Simulation summary

1. Mg_Ti substitutional defect at the 180° DW on (100) in tetragonal PbTiO₃, a, b lattice-matched to SrTiO₃, defect charge -2 e, position (0.5, 0.5, 0.5) in fractions of the non-polar parent unit cell, 1 defect/65 Å² of domain wall: r2SCAN+rVV10 shortest magnesium bond at the most stable domain-wall position 2.02 angstrom, Bader charge of Mg at its most stable site at the domain wall 1.76 e, smallest Mg bond length, lower-energy domain 2.01 angstrom, Bader partial charge of the magnesium atom in its preferred domain 1.76 e
2. Mg substituting for Al paired with O substituting for N at the 180° domain wall on (213̄0) in wurtzite AlN, IDB* model, kink interval 2½ cells, step mechanism: kink motion, charge: 0, sites: (0.333, 0.667, 0) and (0.333, 0.667, -0.5) in nonpolar parent cell coordinates, wall area per defect: 82 Å²: r2SCAN+rVV10 shortest magnesium bond at the most stable domain-wall position 1.96 angstrom, Bader charge of Mg at its most stable site at the domain wall 1.70 e, shortest oxygen bond at the most stable domain-wall position 1.86 angstrom, Bader charge of O at its most stable site at the domain wall -1.79 e, smallest Mg bond length, lower-energy domain 1.99 angstrom, Bader partial charge of the magnesium atom in its preferred domain 1.70 e
3. Mg in place of Al at the 180° domain wall on (10-10) in wurtzite AlN, the zigzag inversion boundary IDB*, at +4% biaxial strain across the polar axis, charge -1, one defect per 94 Å² of wall: r2SCAN+rVV10 shortest magnesium bond at the most stable domain-wall position 2.06 angstrom, Bader charge of Mg at its most stable site at the domain wall 1.70 e, smallest Mg bond length, lower-energy domain 2.07 angstrom, Bader partial charge of the magnesium atom in its preferred domain 1.70 e
4. magnesium on the lithium sublattice at the 180-degree (112̄0) domain wall in R3c-phase LiNbO₃, on the Y wall with the defect in charge state +1 at (0.25, 0.25, 0.25) of the paraelectric parent's rhombohedral cell, one defect every 82 Å² of wall: r2SCAN+rVV10 shortest magnesium bond at the most stable domain-wall position 2.01 angstrom, Bader charge of Mg at its most stable site at the domain wall 1.76 e, smallest Mg bond length, lower-energy domain 2.02 angstrom, Bader partial charge of the magnesium atom in its preferred domain 1.76 e